DFT results

Task: estimate the HSE06 result for monoclinic ZrTi4Ir (space group C2/m, No. 12) (remark: doubtful: it includes the strain energy of another functional's geometry).
Answer: formation energy -0.41 eV per atom

Task: estimate the PET-OMat-S (machine-learned potential) result for tetragonal Mn2Co3Ni3 (space group P4mm, No. 99).
Answer: elastic constant C44 128.6 GPa and Poisson's ratio (Hill average) 0.198